Calculated properties

At the transition-state theory on HSE06-D3(BJ)//r2SCAN+rVV10 level, bis(cyclopentadienyl)ruthenium adsorbed on bare amorphous HfO2 (1.19 nm² cell, gas at 10 Pa) (remark: not checked against measurements; one patch of a glass that a learned potential made) shows a lg θeq for molecular adsorption at 250 °C, with no reactions considered of -1.2.
According to r2SCAN+rVV10, the reaction RuO4 → RuO3* + O* at a full inhibitor layer of 1-hexyne (bound by BuCCH → C6H9* + ½ H2; 5.6 per nm²), less one molecule per cell, on clean TiN(100) surface (slab cell with a surface area of 1.78 nm²) (remark: not checked against measurements; a surface atom is drawn up, over an unknown barrier; its electronic state is in doubt; other bonds change too; the inhibitors move aside, over an unknown barrier) has an energy of the adsorbed products relative to the separated reactants of -6.59 eV.